{"compound": "Bi₄SSe₅", "system": "Bi-site Pb (site 2 of 4) in a sheet, 1-in-8 replacement", "method": "PBE+D3", "remark": "doubtful", "work function φ [eV]": 5.77}
{"compound": "spinel CdIn₂O₄", "space_group": "#227", "method": "PBE", "remark": "doubtful", "harmonic mean of the directional hole effective masses [m_e]": 2.764}
{"compound": "CrFeCoSi", "space_group": "#216", "system": "neutral missing Co atom, 32-atom supercell", "method": "PBE", "remark": "doubtful", "mean radial shift ⟨Δr⟩ of the defect's first neighbours (negative if inward) [Å]": -0.101, "maximum atomic displacement in the host lattice [Å]": 0.140}
{"compound": "(010) α-PbF₂ surface", "space_group": "#62", "system": "7.7 Å thick", "method": "HSE06@PBE", "calculated band gap [eV]": 5.73, "experimental value": "bulk PbF2 (phase not stated): band gap 5.8 eV (300 K)"}
{"compound": "α-quartz SiO2", "space_group": "P3221", "system": "(0001) surface, 12.7 Å film", "method": "HSE06@PBE", "calculated band gap [eV]": 5.72, "experimental value": "bulk SiO2 (quartz, P3121): band gap 9.0 eV (approximate)"}
{"compound": "NbSiC2", "space_group": "P3m1", "system": "Mo substituting for Nb (site 2 of 2), 1 in 8", "method": "PET-OMat-S (machine-learned potential)", "substitutional energy [eV]": 0.54}
{"compound": "(001) HfTa₂C₃ surface", "space_group": "#139", "system": "20.2 Å thick", "method": "r²SCAN", "average nearest-neighbor distance [Å]": 2.205, "height difference between the highest and lowest nuclei in the film [Å]": 18.14, "shortest nearest-neighbor distance [Å]": 2.085}
{"compound": "Ca2N", "space_group": "R-3m", "method": "r²SCAN", "electronic DOS in a window of about ±0.2 eV centered on the Fermi energy [states/eV per atom]": 0.274, "Fermi velocity averaged over the Fermi surface [10⁵ m/s]": 5.070}
{"compound": "In₃GaN₃As", "space_group": "#6", "system": "In-site Cd (next to 3 N), with 16.7% cadmium", "method": "r²SCAN", "electronic DOS in a window of about ±0.4 eV centered on the Fermi energy [states/eV per atom]": 0.086}
{"compound": "CoNi3Si4", "space_group": "Pm", "method": "rev-vdW-DF2", "electronic DOS in a window of about ±0.4 eV centered on the Fermi energy [states/eV per atom]": 0.285}
{"compound": "alpha-LaC₂", "system": "La-site Y, 1-in-8 replacement", "method": "MACE-MPA-0 (machine-learned potential)", "substitutional energy [eV]": 0.20}
{"compound": "Al4In2Ga2Te3Se5", "space_group": "Pm", "method": "LDA", "V/N [Å3/atom]": 27.3}
{"compound": "GaAlAsSb", "space_group": "#25", "method": "r²SCAN", "calculated largest E_g near the Fermi energy [eV]": 0.395, "calculated highest occupied to lowest unoccupied eigenvalue gap [eV]": 0.395}
{"compound": "(001) CrB surface", "space_group": "#63", "system": "10.1 Å thick", "method": "LDA", "remark": "doubtful: it includes the strain energy of another functional's geometry", "γ_surf [J/m2]": 4.58}
{"compound": "Mg₂Zn₂H₅F₃", "space_group": "#8", "method": "PBEsol", "remark": "doubtful: it includes the strain energy of another functional's geometry", "alloy formation enthalpy from the P-421m parent compounds MgZnF₄ and MgZnH₄ [meV per atom]": 3.959}
{"compound": "PtNi2Al3", "space_group": "Cmmm", "method": "SCAN", "electronic DOS in a window of about ±0.4 eV centered on the Fermi energy [states/eV per atom]": 0.380}
{"compound": "(110) Ga₂PSb surface", "space_group": "#31", "system": "10.7 Å thick", "method": "PBE", "γ_surf [J/m2]": 0.37}
{"compound": "Bi₂O₂S", "space_group": "#139", "method": "PBEsol", "lattice constant a [Å]": 3.819, "unit-cell parameter c [Å]": 11.91, "density [g/cm^3]": 9.216, "average nearest-neighbor distance [Å]": 2.479, "mean interatomic distance between bismuth and its 4 nearest neighbouring atoms [Å]": 2.302}
{"compound": "BeZnO2", "space_group": "P3m1", "system": "neutral O vacancy (next to 1 Be), 36-atom cell", "method": "PBE", "maximum atomic displacement in the host lattice [Å]": 0.314}
{"compound": "Sn3SSe5", "space_group": "Cm", "system": "sheet, 1 layer", "method": "PBEsol+D3", "remark": "doubtful", "ionization energy [eV]": 5.88}
{"compound": "C15 NbCo2", "space_group": "Fd-3m", "system": "Zr substituting for Nb, 1 in 8", "method": "optB86b-vdW", "remark": "doubtful: it includes the strain energy of another functional's geometry", "substitutional energy [eV]": -0.42}
{"compound": "(100) Rb₂PdAgF₆ surface", "space_group": "#139", "system": "12.2 Å thick", "method": "PET-MAD-S 1.6 (machine-learned potential)", "γ_surf [J/m2]": 0.45}
{"compound": "nitratine (NaNO3)", "space_group": "R-3c", "system": "Cl substituting for O, 16.7% Cl", "method": "LDA", "remark": "doubtful", "net spin magnetization integrated over the cell [Bohr magnetons]": 0.143, "maximum local spin moment [Bohr magnetons]": 0.046}
{"compound": "LiMoC2", "space_group": "R-3m", "system": "(11-20) surface, 6.1 Å film", "method": "LDA", "work function φ [eV]": 4.85}
{"compound": "InGaSe₂", "space_group": "#156", "system": "Ga-site Pb (site 2 of 2), 1-in-8 replacement", "method": "PBE+D3(BJ)", "substitutional energy [eV]": 1.28}
{"compound": "(010) Al₃NPAs surface", "space_group": "#44", "system": "7.4 Å thick", "method": "HSE06@PBE", "calculated band gap [eV]": 1.52}
{"compound": "InZrCN", "system": "(110) thin film, thickness t ≈ 9 Å (ordered-cell indices)", "method": "PBEsol", "electronic DOS in a window of about ±0.2 eV centered on the Fermi energy [states/eV per atom]": 0.210}
{"compound": "InOBr", "space_group": "Pmmn", "method": "LDA", "average electron effective mass [m_e]": 0.24}
{"compound": "(010) MnP-type NiGe surface", "system": "3.4 Å thick", "method": "LDA", "electronic DOS in a window of about ±0.2 eV centered on the Fermi energy [states/eV per atom]": 0.763}
{"compound": "HfTeSe", "system": "2D sheet", "method": "HSE06", "ionization energy [eV]": 4.99}
{"compound": "GeSi3O8", "space_group": "C2", "system": "neutral Si vacancy (site 2 of 2), 24-atom cell", "method": "PBE0@PBE", "remark": "doubtful", "calculated largest E_g near the Fermi energy [eV]": 3.188}
{"compound": "MgZnGe₂O₆", "space_group": "#146", "method": "MACE-MPA-0 (machine-learned potential)", "bulk elastic modulus [GPa]": 159}